Calculated properties

Formula  Symmetry  Case  Theory  Remark  Result
methylated amorphous SiO2 (a model of SiOCH), with 2.8 Si-CH3 and 1.4 OH per nm²  -  reaction O-H* + Ru(chd)(CO)3 → O-Ru(CO)3(chd·H)* (Ru(chd)(CO)3 = tricarbonyl(1,3-cyclohexadiene)ruthenium), 1.45 nm² cell  r2SCAN+rVV10  one patch of a glass that a learned potential made; the slab may have a lower form  H-C distance at the transition state (a bond that the reaction forms) 1.18 Å; Ru-O distance at the transition state (a bond that the reaction forms) 2.83 Å; O-H distance at the transition state (a bond that the reaction breaks) 1.66 Å; lower bound on the transition state's imaginary frequency 34 cm-1
aqueous conversion of [Sn(C5H7O2)(OH)3(H2O)] (distorted octahedral, singlet, ligand bound by 2 carbonyl O) to [Sn(C5H7O2)(OH)3] (trigonal bipyramidal, singlet, ligand bound by 2 carbonyl O)  -  balanced by liquid water; ligand, in any protonation state: acetylacetonate  LC-ωPBE-D3(BJ)/SMD//B3LYP-D4 with no outer waters  not checked against measurements  standard Gibbs energy change at 25 °C 12.8 kJ/mol
gas-phase dissociative ionization e⁻ + Nb(NtBu)H3 → Nb(NtBu)H2 + H⁺ + 2 e⁻  -  -  ωB97M-V//ωB97X-D3(BJ)  not checked against measurements  thermochemical threshold energy at 0 K 16.47 eV
electron-impact ion-pair formation from gas-phase BCl(NH2)2 giving B(NH2)2⁺ and Cl⁻  -  -  CCSD(T)//ωB97X-D3(BJ)  not checked against measurements  thermochemical threshold energy at 0 K 7.59 eV
a 7-layer stack of H-MoTe2 in AbA BcB CaC AbA BcB CaC AbA stacking  -  sites lettered from the bottom, anions in capitals  HSE06 on r2SCAN+rVV10 geometries  not checked against measurements  share of the conduction band minimum on layer 4 from the bottom 8 %; share of the conduction band minimum on layer 5 from the bottom 2 %; share of the conduction band minimum on layer 6 from the bottom 0.00 %; share of the conduction band minimum on layer 7 from the bottom 0.00 %
monoclinic hafnium oxide  #14  iridium at the hafnium position, lowest-energy configuration for each charge state  HSE06  not checked against measurements  change in formation energy at a hydrostatic volume change of -1.5% (charge -1, Fermi level at the valence band top) 27 meV; change in formation energy at a hydrostatic volume change of +1.5% (charge -1, Fermi level at the valence band top) -2 meV; change in formation energy at -2% biaxial strain in the (001) plane (charge -1, Fermi level at the valence band top) -36 meV; change in formation energy at +2% biaxial strain in the (001) plane (charge -1, Fermi level at the valence band top) 42 meV; change in formation energy at -1% strain under uniaxial stress along [100] (charge -1, Fermi level at the valence band top) 52 meV; change in formation energy at +1% strain under uniaxial stress along [100] (charge -1, Fermi level at the valence band top) -50 meV
diamond (carbon)  -  substitutional niobium impurity, off-centre Nb configuration with q = +1, phonon–electron scattering omitted  HSE06 (partly with r2SCAN force constants) + T-matrix and Boltzmann transport  the same calculation in r2SCAN missed its lab check on dopants that give free carriers; from a small supercell, whose images affect the defect strongly  lattice thermal conductivity at 300 K (1e17 defects/cm³) 2580 W/(m K); lattice thermal conductivity at 300 K (1e18 defects/cm³) 2330 W/(m K); lattice thermal conductivity at 300 K (1e19 defects/cm³) 1460 W/(m K); lattice thermal conductivity at 300 K (1e20 defects/cm³) 474 W/(m K)
t-ZrO2:Yb (P42/nmc) with 6.25% Yb on the cation sublattice and 1.56% charge-compensating V_O on the O sublattice  -  unstressed, disorder represented by a single Zr30Yb2O63 quasirandom cell  r2SCAN+rVV10  -  mean Born effective charge of Yb 3.96 e; mean Born effective charge of Zr 5.42 e; mean Born effective charge of O -2.71 e